Calculated properties

Crystal	System	Method	Remark	Result
Si–N bond cleavage in SiF₃-NHSi(CH₃)₃ (a cluster model of SiCN) by OH⁻ in aqueous solution	3 further explicit waters, etchant at 1 mol/L, an alternative to the lowest path found, associative path	PBE0-D3(BJ)/SMD//B3LYP-D4	this method missed its lab check; ωB97M-V's Si-N barriers are far below those from measured etch rates	ΔG‡(25 °C, largest rise from reactants or any earlier minimum) 52.2 kJ/mol
hydrolytic Si–N scission by the acid H₃O⁺(aq) in a Si(NHSiH₃)(NH₂)₂-NH₂ cluster representing silicon nitride	3 further explicit waters, etchant at 1 mol/L, associative path	ωB97M-V/C-PCM//B3LYP-D4	this method missed its lab check; ωB97M-V's Si-N barriers are far below those from measured etch rates	Gibbs energy of activation at 25 °C taken as the largest increase from the reactants or any preceding minimum on or off the reaction path 28.5 kJ/mol
wet-chemical scission of the organosilicate low-k model compound Si(CH₃)₂(OH)–OSi(OH)₃ at its Si–O bond by HF combined with H₃PO₄ in aqueous medium	3 further explicit waters, etchant at 1 mol/L, its parts already together, associative path	r²SCAN-D4/SMD//B3LYP-D4	this method missed its lab check	ΔG‡(25 °C, largest rise from reactants or any earlier minimum) 71.3 kJ/mol; log₁₀(k_TST/s⁻¹) per bond (25 °C, [preassociated etchant] = 1 M) 0.3
hydrolytic ring opening of the silicon nitride model cluster SiF₂NH(SiH₂NH)₃ at the Si–N bond of SiF₂-NH with H₃PO₄ assistance in aqueous solution	3 further explicit waters, etchant at 1 mol/L, an alternative to the lowest path found, associative path	ωB97M-V/C-PCM//B3LYP-D4	this method missed its lab check; ωB97M-V's Si-N barriers are far below those from measured etch rates	ΔG‡(25 °C, largest rise from reactants or any earlier minimum) 52.6 kJ/mol
Ga–O bond scission in Ga(OH)₂(H₂O)-OGa(OH)₂(H₂O), a molecular model of Ga₂O₃, via acidic hydrolysis with H₃O⁺ in water	3 further explicit waters, etchant at 1 mol/L, hydrolysis	PBE0-D3(BJ)/SMD//B3LYP-D4	this method missed its lab check; the metal has fewer neighbors than in many solids, so may react far more easily than its film; the metal may hold too few waters; ωB97M-V's barriers on metals are below measured ones; forms with a further bridge, which can be much lower, were left out	ΔG‡(25 °C, largest rise from reactants or any earlier minimum) 32.5 kJ/mol; log10 of the Eyring rate constant per bond (s⁻¹) at 25 °C and 1 M etchant 7.1
Sn–O bond cleavage in Sn(OH)-OSnOH (a cluster model of SnO) by HF₂⁻ in aqueous solution	3 further explicit waters, etchant at 1 mol/L, a path on which the metal first binds the new group	ωB97M-V/SMD//B3LYP-D4	this method missed its lab check; rough, as its top isn't a saddle; the metal has fewer neighbors than in many solids, so may react far more easily than its film; the metal may hold too few waters; ωB97M-V's barriers on metals are below measured ones; forms with a further bridge, which can be much lower, were left out	ΔG‡(25 °C, largest rise from reactants or any earlier minimum) 29.5 kJ/mol; log10 of the Eyring rate constant per bond (s⁻¹) at 25 °C and 1 M etchant 7.6
aqueous oxidation of the Si-H bond of SiH-H on an edge of a ten-atom cage cut from silicon and capped with H, as on a (100) face (a cluster model of silicon) by peracetic acid	3 further explicit waters, etchant at 1 mol/L, an alternative to the lowest path found, one-step oxidation	r²SCAN-D4/SMD//B3LYP-D4	this method missed its lab check	ΔG‡(25 °C, largest rise from reactants or any earlier minimum) 85.3 kJ/mol
reaction in which H₂O₂ in water oxidizes the germanium–silicon bond of the SiGe model cluster GeH(GeH₃)(SiH₃)-SiH₃	3 further explicit waters, etchant at 1 mol/L, an alternative to the lowest path found, multistep oxidation	PBE0-D3(BJ)/SMD//B3LYP-D4	this method missed its lab check; ωB97M-V's barriers for Ge and SiGe are far above those from measured etch rates	ΔG‡(25 °C, largest rise from reactants or any earlier minimum) 117.2 kJ/mol
the aqueous cleavage of the B-N bond of B(NH2)2-NHB(NH2)2 (a cluster model of boron nitride) by water (helped by H3PO4)	3 further explicit waters, etchant at 1 mol/L, an alternative to the lowest path found, associative path	LC-ωPBE-D3(BJ)/SMD//B3LYP-D4	this method missed its lab check	ΔG‡(25 °C, largest rise from reactants or any earlier minimum) 66.0 kJ/mol
the aqueous cleavage of the Si-N bond of Si(OSi(OH)3)(OH)2-NHSiH3 (a cluster model of nitride with silica on it) by H2F3⁻	3 further explicit waters, etchant at 1 mol/L, associative path	LC-ωPBE-D3(BJ)/SMD//B3LYP-D4	this method missed its lab check; ωB97M-V's Si-N barriers are far below those from measured etch rates	ΔG‡(25 °C, largest rise from reactants or any earlier minimum) 41.7 kJ/mol; log10 of the Eyring rate constant per bond (s⁻¹) at 25 °C and 1 M etchant 5.5
Al–N bond scission in AlCl₂(H₂O)-NH₂, a molecular model of AlN, via acidic hydrolysis with H₃O⁺ in water	3 further explicit waters, etchant at 1 mol/L, hydrolysis	DLPNO-CCSD(T)/CBS//B3LYP-D4 plus ωB97M-V/SMD solvation	this method missed its lab check; the metal has fewer neighbors than in many solids, so may react far more easily than its film; the metal may hold too few waters; ωB97M-V's barriers on metals are below measured ones	ΔG‡(25 °C, largest rise from reactants or any earlier minimum) 60.3 kJ/mol; log10 of the Eyring rate constant per bond (s⁻¹) at 25 °C and 1 M etchant 2.2
acid-promoted Ga-O bond hydrolysis of Ga(OH)₂(H₂O)-OSi(OH)₃ by H₃O⁺ in aqueous solution (cluster model of Ga silicate)	3 further explicit waters, etchant at 1 mol/L, hydrolysis	r²SCAN-D4/SMD//B3LYP-D4	this method missed its lab check; the metal has fewer neighbors than in many solids, so may react far more easily than its film; the metal may hold too few waters; ωB97M-V's barriers on metals are below measured ones; forms with a further bridge, which can be much lower, were left out	ΔG‡(25 °C, largest rise from reactants or any earlier minimum) 30.5 kJ/mol; log10 of the Eyring rate constant per bond (s⁻¹) at 25 °C and 1 M etchant 7.4
aqueous reaction Si(NH₂)₂(OH)-NH₂ + H₂PO₄⁻ (Si–N scission, SiN_x cluster model)	3 further explicit waters, etchant at 1 mol/L, an alternative to the lowest path found, associative path	ωB97M-V/C-PCM//B3LYP-D4	this method missed its lab check; ωB97M-V's Si-N barriers are far below those from measured etch rates	ΔG‡(25 °C, largest rise from reactants or any earlier minimum) 56.7 kJ/mol
the aqueous cleavage of the Si-O bond of Si(OH)3-OB(OH)2 (a cluster model of borosilicate glass) by H3PO4 with H3O⁺	3 further explicit waters, etchant at 1 mol/L, its parts already together, associative path	ωB97M-V/SMD//B3LYP-D4	this method missed its lab check	ΔG‡(25 °C, largest rise from reactants or any earlier minimum) 65.9 kJ/mol; log₁₀(k_TST/s⁻¹) per bond (25 °C, [preassociated etchant] = 1 M) 1.3
breaking of the silicon-silicon bond in Si(SiH₃)F₂-SiH₃ (a molecular model of silicon) by the OH⁻ ion in water	4 further explicit waters, etchant at 1 mol/L, associative path	LC-ωPBE-D3(BJ)/SMD//B3LYP-D4	this method missed its lab check	ΔG‡(25 °C, largest rise from reactants or any earlier minimum) 58.9 kJ/mol; log10 of the Eyring rate constant per bond (s⁻¹) at 25 °C and 1 M etchant 2.5
reaction of the SiGe model cluster SiH(GeH₃)(OH)-GeH₃ with OH⁻ and N(CH₃)₄⁺ in water that breaks the Si–Ge bond	3 further explicit waters, etchant at 1 mol/L, its parts already together, associative path	ωB97M-V/SMD//B3LYP-D4	this method missed its lab check; ωB97M-V's barriers for Ge and SiGe are far above those from measured etch rates	ΔG‡(25 °C, largest rise from reactants or any earlier minimum) 59.5 kJ/mol; log₁₀(k_TST/s⁻¹) per bond (25 °C, [preassociated etchant] = 1 M) 2.4
Si–O bond scission by water in the aqueous phase for silicon oxynitride modeled as the Si(OH)₃-OSi(NH₂)₃ cluster	3 further explicit waters, in pure water, an alternative to the lowest path found, associative path	PBE0-D3(BJ)/SMD//B3LYP-D4	this method missed its lab check	ΔG‡(25 °C, largest rise from reactants or any earlier minimum) 78.9 kJ/mol
the aqueous cleavage of the Si-Si bond of Si(OH)3-Si(SiH3)2GeH3 (a cluster model of SiGe) by water	3 further explicit waters, in pure water, an alternative to the lowest path found, associative path	r²SCAN-D4/SMD//B3LYP-D4	this method missed its lab check	ΔG‡(25 °C, largest rise from reactants or any earlier minimum) 66.0 kJ/mol
aqueous cleavage of the Si-C bond of Si(OH)2-CH2 in the ring Si(OH)2CH2(SiH2CH2) (a cluster model of SiC or SiCO) by HF	3 further explicit waters, etchant at 1 mol/L, an alternative to the lowest path found, dissociative path	ωB97M-V/SMD//B3LYP-D4	this method missed its lab check; rough, as a constrained structure stands in for a saddle	ΔG‡(25 °C, largest rise from reactants or any earlier minimum) 117.5 kJ/mol
aqueous cleavage of the Si-O bond of Si(OSiH₃)₃-OH (a cluster model of SiO₂) by water (helped by NH₄⁺)	3 further explicit waters, etchant at 1 mol/L, associative path	r²SCAN-D4/SMD//B3LYP-D4	this method missed its lab check	ΔG‡(25 °C, largest rise from reactants or any earlier minimum) 77.3 kJ/mol; log10 of the Eyring rate constant per bond (s⁻¹) at 25 °C and 1 M etchant -0.8
Si–N bond scission in aqueous Si(CH₃)₃-NHSiH₃, a molecular model of SiCN, by H2O with the aid of NH₃	3 further explicit waters, etchant at 1 mol/L, associative path	PBE0-D3(BJ)/SMD//B3LYP-D4	this method missed its lab check; ωB97M-V's Si-N barriers are far below those from measured etch rates	ΔG‡(25 °C, largest rise from reactants or any earlier minimum) 114.7 kJ/mol; log10 of the Eyring rate constant per bond (s⁻¹) at 25 °C and 1 M etchant -7.3
Ga–O bond cleavage in the gallium silicate cluster model [Ga(OH)₃–OSi(OH)₃]⁻ by aqueous H₃PO₄	3 further explicit waters, etchant at 1 mol/L, a path on which the metal first binds the new group	ωB97M-V/SMD//B3LYP-D4	this method missed its lab check; the metal has fewer neighbors than in many solids, so may react far more easily than its film; the metal may hold too few waters; ωB97M-V's barriers on metals are below measured ones; forms with a further bridge, which can be much lower, were left out	ΔG‡(25 °C, largest rise from reactants or any earlier minimum) 36.5 kJ/mol; log10 of the Eyring rate constant per bond (s⁻¹) at 25 °C and 1 M etchant 6.4
the aqueous cleavage of the Si-O bond of SiF3-OSi(OH)3 (a cluster model of SiO2) by water (helped by F⁻)	3 further explicit waters, etchant at 1 mol/L, an alternative to the lowest path found, associative path	ωB97M-V/C-PCM//B3LYP-D4	this method missed its lab check; the vibrations don't confirm a saddle	ΔG‡(25 °C, largest rise from reactants or any earlier minimum) 43.3 kJ/mol
aqueous cleavage of the Si-N bond of Si(OPO(OH)2)(OH)2-NHSiH3 (a cluster model of nitride in phosphoric acid) by OH⁻ with N(CH3)4⁺	3 further explicit waters, etchant at 1 mol/L, its parts already together, associative path	ωB97M-V/C-PCM//B3LYP-D4	this method missed its lab check; ωB97M-V's Si-N barriers are far below those from measured etch rates	ΔG‡(25 °C, largest rise from reactants or any earlier minimum) 79.6 kJ/mol; log₁₀(k_TST/s⁻¹) per bond (25 °C, [preassociated etchant] = 1 M) -1.1
Si–Si bond oxidation by H₂O₂ in water (Si(OH)₃-Si(SiH₃)(GeH₃)₂ cluster model of SiGe)	3 further explicit waters, etchant at 1 mol/L, multistep oxidation	ωB97M-V/SMD//B3LYP-D4	this method missed its lab check	ΔG‡(25 °C, largest rise from reactants or any earlier minimum) 95.4 kJ/mol; log10 of the Eyring rate constant per bond (s⁻¹) at 25 °C and 1 M etchant -3.9; per-bond log_10(k_TST/L mol⁻¹ s⁻¹) at 25 °C in the dilute limit -3.9
aqueous cleavage of the Ge-Ge bond of GeH-Ge at a corner of a ten-atom cage cut from germanium and capped with H, as on a (111) face (a cluster model of germanium) by HF	3 further explicit waters, etchant at 1 mol/L, dissociative path	LC-ωPBE-D3(BJ)/SMD//B3LYP-D4	this method missed its lab check; ωB97M-V's barriers for Ge and SiGe are far above those from measured etch rates	ΔG‡(25 °C, largest rise from reactants or any earlier minimum) 178.7 kJ/mol; log10 of the Eyring rate constant per bond (s⁻¹) at 25 °C and 1 M etchant -18.5
the aqueous cleavage of the Si-Si bond of SiF3-Si(SiH3)2GeH3 (a cluster model of SiGe) by water	3 further explicit waters, in pure water, an alternative to the lowest path found, associative path	r²SCAN-D4/SMD//B3LYP-D4	this method missed its lab check	ΔG‡(25 °C, largest rise from reactants or any earlier minimum) 64.4 kJ/mol
the aqueous cleavage of the Si-O bond of Si(OH)-O at a corner of the cube Si8O12, whose other corners bear H (a cluster model of SiO2) by F⁻	3 further explicit waters, etchant at 1 mol/L, associative path	ωB97M-V/C-PCM//B3LYP-D4	this method missed its lab check	ΔG‡(25 °C, largest rise from reactants or any earlier minimum) 58.1 kJ/mol; log10 of the Eyring rate constant per bond (s⁻¹) at 25 °C and 1 M etchant 2.6
Si–Ge bond cleavage in SiF₃-Ge(SiH₃)₃ (a cluster model of SiGe) by OH⁻ in aqueous solution	3 further explicit waters, etchant at 1 mol/L, associative path	r²SCAN-D4/SMD//B3LYP-D4	this method missed its lab check; rough, as its top isn't a saddle; ωB97M-V's barriers for Ge and SiGe are far above those from measured etch rates	ΔG‡(25 °C, largest rise from reactants or any earlier minimum) 33.2 kJ/mol; log10 of the Eyring rate constant per bond (s⁻¹) at 25 °C and 1 M etchant 7.0
Si–O bond cleavage in Si(OH)₂F-OSiH₃ (a cluster model of SiO₂) by HF₂⁻ in aqueous solution	6 further explicit waters, etchant at 1 mol/L, associative path	LC-ωPBE-D3(BJ)/SMD//B3LYP-D4	this method missed its lab check	ΔG‡(25 °C, largest rise from reactants or any earlier minimum) 38.5 kJ/mol; log10 of the Eyring rate constant per bond (s⁻¹) at 25 °C and 1 M etchant 6.1
the aqueous oxidation of the Si-H bond of SiH(SiH3)2-H (a cluster model of silicon) by H2O2	2 further explicit waters, etchant at 1 mol/L, multistep oxidation	DLPNO-CCSD(T)/CBS//B3LYP-D4 plus ωB97M-V/SMD solvation	this method missed its lab check	ΔG‡(25 °C, largest rise from reactants or any earlier minimum) 144.2 kJ/mol; log10 of the Eyring rate constant per bond (s⁻¹) at 25 °C and 1 M etchant -12.5
the aqueous oxidation of the Si-H bond of SiF3-H by ClO⁻	3 further explicit waters, etchant at 1 mol/L, multistep oxidation	ωB97M-V/SMD//B3LYP-D4	this method missed its lab check; only the oxidant's O transfer was searched, and its Cl transfer may be much faster	Gibbs energy of activation at 25 °C taken as the largest increase from the reactants or any preceding minimum on or off the reaction path 67.5 kJ/mol; log10 of the Eyring rate constant per bond (s⁻¹) at 25 °C and 1 M etchant 1.0; per-bond log_10(k_TST/L mol⁻¹ s⁻¹) at 25 °C in the dilute limit 6.1